Simulation summary

compound	case	functional	remark	E_seg relative to a substitutional site in bulk Rh (negative if bound) [eV]
Rh (fcc) sigma-7 (321)[-111] symmetric tilt grain boundary with Al solute	one Rh atom replaced by solute per 0.81 nm² of GB, 3.4 Å from the boundary plane	DFT-r2SCAN	this method missed its lab check	-0.03